Calculated properties

[r2SCAN+rVV10] TiN(100) (clean surface), full inhibitor layer of phenol (bound by phenol → C6H5O* + ½ H2), 1.78 nm² cell, 5.6 molecules per nm² (remark: its electronic state is in doubt): largest opening diameter after removal of the most weakly bound molecule = 1.2 Å, θ_vdW = 1, maximum gap diameter, d_max = 0.0 Å, average height of each molecule's highest atom above the surface = 6.7 Å
[r2SCAN+rVV10] bare Ru(0001) slab, full inhibitor layer of benzenethiol (bound by PhSH → C6H5S* + ½ H2), 1.57 nm² cell, 1.9 molecules per nm²: largest opening diameter after removal of the most weakly bound molecule = 7.2 Å, θ_vdW = 0.79, maximum gap diameter, d_max = 2.1 Å, average height of each molecule's highest atom above the surface = 2.6 Å
[r2SCAN+rVV10] bare Rh(111), full inhibitor layer of (dimethylamino)trimethylsilane (bound by SiMe3(NMe2) → SiC5H14N* + ½ H2), 0.99 nm² cell, 2.0 molecules per nm²: largest opening diameter after removal of the most weakly bound molecule = 4.9 Å, θ_vdW = 0.81, maximum gap diameter, d_max = 3.1 Å, average height of each molecule's highest atom above the surface = 5.4 Å
[r2SCAN+rVV10] distorted cubic TaN(100), bare, full inhibitor layer of trimethoxy(propyl)silane (bound by Si(nPr)(OMe)3 → SiC6H15O3* + ½ H2), 1.54 nm² cell, 1.3 molecules per nm² (remark: its electronic state is in doubt): largest opening diameter after removal of the most weakly bound molecule = 7.3 Å, θ_vdW = 0.72, maximum gap diameter, d_max = 3.8 Å, average height of each molecule's highest atom above the surface = 4.1 Å
[r2SCAN+rVV10] bare W(110), full inhibitor layer of 1,2-ethanedithiol (bound by ethanedithiol → C2H5S2* + ½ H2), 1.48 nm² cell, 3.4 molecules per nm² (remark: a denser layer of further products may form): largest opening diameter after removal of the most weakly bound molecule = 2.7 Å, θ_vdW = 0.90, maximum gap diameter, d_max = 2.0 Å, average height of each molecule's highest atom above the surface = 4.3 Å